First-principles data

| Formula | Case | Method | Remark | NQCC C_Q for ¹⁷O [MHz] | η (EFG) |
|---|---|---|---|---|---|
| low-density a-InGaZnO4 model with ρ = 4.75 g·cm⁻³ | O atom (bonded to 2 In and 1 Ga at 1.86 to 2.14 Å), sample 8, generated by quenching, no defect introduced | r2SCAN meta-GGA | such values missed their lab check; a learned potential made the glass | 4.75 | 0.51 |